An O atom (bonded to 2 Ga and 2 Zn; to 2 Ga and 1 Zn without the defect; 3.54 Å from the defect) at an O vacancy (charge 0; the missing O was bonded to 2 In, 1 Ga and 1 Zn; nearest metals Zn at 1.8 Å, In at 1.9 Å, In at 2.7 Å, Ga at 3.3 Å and Ga at 3.5 Å) in amorphous InGaZnO4 (cooled at 270 K/ps) was studied in r²SCAN (remark: such values missed their lab check; a learned potential made the glass; includes a lasting rearrangement of the glass), where its quadrupole coupling C_Q of ¹⁷O equals 3.34 MHz and its field-gradient asymmetry η equals 0.67.